Computed values

CuRuAl2 (P4/mmm), 1 + 1 superlattice by r²SCAN -> E_form -0.57 eV per atom
W2Rh4CuNi (P4/nmm), 2 + 2 superlattice by PET-OMat-S (machine-learned potential) -> bulk elastic modulus 260 GPa
Mn3Fe3Co2 (Pmm2), 1 + 1 superlattice by r²SCAN -> E_form 0.46 eV per atom
NbS2 (R-3m) by r2SCAN+D3(BJ) -> cell volume per atom 19.7 Å3/atom
Ta2VFe (P4/mmm) by PBEsol -> E_form -0.14 eV per atom
BaHgO2 (R-3m) by SevenNet-l3i5 (machine-learned potential) -> E_form -1.63 eV per atom
CoCu3 (I4/mmm) by HSE06 -> cell volume per atom 12.2 Å3/atom
HfZrNi2Au2Al2 (P3m1), 3 + 3 superlattice by PBEsol -> electronic DOS in a window of about ±0.4 eV centered on the Fermi energy 0.470 states/eV per atom